DFT results

| Crystal | System | Theory | Result |
|---|---|---|---|
| wurtzite AlN | Ga–Li defect pair (Ga(Al)–Li(Al)), charge 0, spin 1, about Cs symmetry | PBEsol on HSE06 geometries | N↑ − N↓ summed over all Al atoms 0.04 electrons; N↑ − N↓ summed over all Ga atoms 0.00 electrons; N↑ − N↓ summed over all Li atoms 0.06 electrons; N↑ − N↓ summed over all N atoms 1.91 electrons |
| sapphire (Al2O3) | Ir-for-Al substitution, charge +2, spin 1, about C1 symmetry | HSE06 | N↑ − N↓ summed over all Al atoms 0.03 electrons; N↑ − N↓ summed over all Ir atoms 1.22 electrons; N↑ − N↓ summed over all O atoms 0.75 electrons |